At the DFT (r2SCAN) level, Ba2Ga3Al in Cm shows a worst-axis ρ_0λ of 107 ×10⁻¹⁶ Ω m².